Calculated properties

- NaNiAsO4 (space group R-3): PBE+U E_form -1.76 eV atom⁻¹
- HfSSe (space group P3m1, no. 156): LDA E_form -1.53 eV atom⁻¹
- SnZrSSe3 (space group P3m1, no. 156): LDA (remark: doubtful: it includes the strain energy of another functional's geometry) E_form -0.97 eV atom⁻¹
- SrMn12Fe (space group Fm-3c, no. 226): PBE E_form 0.23 eV atom⁻¹
- CoAu2InSb (space group P3m1, no. 156): r2SCAN (remark: doubtful: it includes the strain energy of another functional's geometry) E_form 0.13 eV atom⁻¹
- W2Co2CuAl3 (space group Pmmm): PET-OMat-S (machine-learned potential) (remark: doubtful: it relaxed to a cell whose proportions differ from the given one's by over 8%) E_form -0.02 eV atom⁻¹
- Al2GeSiO7 (space group Cm, no. 8): PBEsol E_form -2.60 eV atom⁻¹
- TaNbC (space group P3m1, no. 156): SCAN E_form -0.61 eV atom⁻¹
- Cu3Au-type HfRh3: PBEsol E_form -0.76 eV atom⁻¹
- Pb2ZrNbO6 (space group P4/mmm, no. 123), started as P4/mmm: PBEsol E_form -2.30 eV atom⁻¹
- InScN2 (space group P-4m2, no. 115): PET-OMAD-S (machine-learned potential) E_form -0.86 eV atom⁻¹
- Ti6AlSiC4 (space group P-6m2, no. 187): PBEsol E_form -0.89 eV atom⁻¹
- NaCuF2 (space group P4/mmm, no. 123): SevenNet-l3i5 (machine-learned potential) E_form -1.82 eV atom⁻¹
- WMo3S8 (space group Pmm2, no. 25): PBE (remark: doubtful: it includes the strain energy of another functional's geometry) E_form -0.87 eV atom⁻¹
- Mo3Ru6Co (space group P3m1, no. 156): PET-OMat-S (machine-learned potential) E_form 0.11 eV atom⁻¹
- HfTi2CN2 (space group P3m1, no. 156): r2SCAN E_form -1.68 eV atom⁻¹
- Pd4In5Ga3 (space group P-43m, no. 215): r2SCAN E_form -0.44 eV atom⁻¹
- Ba4CdO5 (space group I4/mmm, no. 139): PBEsol E_form -2.41 eV atom⁻¹
- MoSeTe (space group P-3m1, no. 164): rev-vdW-DF2 E_form -0.44 eV atom⁻¹
- Lu2BiAlO6 (space group I4/m, no. 87): PBE (remark: doubtful: it includes the strain energy of another functional's geometry) E_form -2.31 eV atom⁻¹
- MgZn2S3 (space group Cc, no. 9): MACE-MPA-0 (machine-learned potential) E_form -1.01 eV atom⁻¹
- InGa3O6 (space group R-3), R-3 order with 50% unlike pairs: SevenNet-l3i5 (machine-learned potential) E_form -1.72 eV atom⁻¹
- SrLi9Co2 (space group P6/mmm): LAK (remark: doubtful: it includes the strain energy of another functional's geometry) E_form 0.28 eV atom⁻¹
- Al3B5As8 (space group P3m1): PBE+D3 (remark: doubtful: it includes the strain energy of another functional's geometry) E_form 0.21 eV atom⁻¹
- In3GaSb4 (space group Amm2, no. 38): PET-OMat-S (machine-learned potential) E_form -0.11 eV atom⁻¹
- Pb2TiSnO6 (space group I4mm, no. 107): PBEsol (remark: doubtful: it includes the strain energy of another functional's geometry) E_form -1.88 eV atom⁻¹
- BiSe3 (space group P4/mmm, no. 123): r2SCAN+D3(BJ) (remark: doubtful: it includes the strain energy of another functional's geometry) E_form 0.25 eV atom⁻¹
- Zr3SiO8 (space group P2/m, no. 10): PBE (remark: doubtful: it includes the strain energy of another functional's geometry) E_form -3.06 eV atom⁻¹
- Pd4Ni3Ga7 (space group R3, no. 146): PBE E_form -0.47 eV atom⁻¹
- Ti4Pt3CoSi8 (space group Pm, no. 6): PBE E_form -0.49 eV atom⁻¹
- Mg4AlSb (space group R-3m, no. 166): PBEsol E_form -0.09 eV atom⁻¹
- In2GaSb3 (space group P3m1, no. 156): r2SCAN E_form -0.22 eV atom⁻¹